Calculated properties

Q: What does r2SCAN give for SnTa3S6 [P63/mcm]?
A: The v_F,rms is 0.43 ×10⁶ m/s, the logarithmic average phonon frequency ω_log is 16 meV, the ħω̄_2 is 21 meV, the λ⟨ω²⟩ is 160 meV², the phonon energy ħω where cumulative λ(ω) reaches λ/2 is 14 meV and the maximum phonon energy is 47 meV.